Calculated properties

1. orthorhombic Ta4Nb2Mo in Cmmm: rSCAN (remark: doubtful: it includes the strain energy of another functional's geometry) Ta4Nb3–Ta4Mo3 mixing energy (P6/mmm endmembers as reference) -6.696 meV atom⁻¹